DFT results

We ran DFT (r2SCAN) on VTaAl6 (space group P4/mmm) (remark: doubtful: the average over energy may be far from the value at the Fermi level itself, and can even change the other way) and found that its electronic density of states near the Fermi level (within about 0.2 eV) is 0.154 states/eV per atom.
When Mg3CuGa3Ge2 (space group P-62m) is calculated with DFT (r2SCAN), the basal-plane ρe-ph at 300 K is 19.47 μΩ-cm, the phonon contribution to the c-axis resistivity at 300 K is 15.40 μΩ-cm, the λ is 0.450 and the mean free path of electrons at 300 K is 9.700 nm.